Crystal, System, Theory, Remark, Initial-state ΔBE(O 1s) vs. the O mean in the defect-free film [eV], "O 1s binding energy shift without final-state effects, relative to the same atom in the absence of the defect [eV]"
low-density amorphous InGaZnO4 (4.75 g/cm³), "O atom (bonded to 1 In, 1 Ga and 1 Zn; 2.65 Å from the defect) at interstitial H (charge -1; as H on metal; nearest metals Ga at 1.6 Å, Zn at 2.4 Å, Ga at 3.3 Å, Zn at 3.4 Å and Zn at 3.5 Å)", r²SCAN, "not checked against measurements; a learned potential made the glass; usually not the lowest form at this charge; without the cell's charged background, about 0.2 eV higher per unit of positive charge; with the core hole its sign may differ", -0.37, -0.03